Computed values

When a C atom (bonded to O, and to Ru of the surface) of intact adsorbed CO on bare RuAl(110) surface (surface coverage 1.00 nm⁻²) is calculated with r²SCAN+rVV10, the bond length d(C-O) is 1.15 Å, the distance from adsorbate C to the bonded surface Ru atom is 1.87 Å and the z coordinate relative to the highest non-hydrogen atom of the slab without adsorbate is 2.0 Å.
We ran PBEsol + Boltzmann transport with a constant mean free path on tetragonal Pt2CuAl in P4/mmm, #123 (crystal structure from r2SCAN) (remark: the same calculation in r2SCAN missed its lab check) and found that its ordinary Hall coefficient for B ∥ a and ωcτ ≪ 1 at 295 K (RH < 0 for electrons) is 3.98 ×10⁻¹⁰ m³/C, its ordinary part of the weak-field Hall coefficient at 295 K for H//c (RH < 0 if electron-like) is 10.3 ×10⁻¹⁰ m³/C and its ordinary Hall coefficient R0 in the weak-field limit at 295 K, averaged over directions (negative for electron-like carriers) is 6.08 ×10⁻¹⁰ m³/C.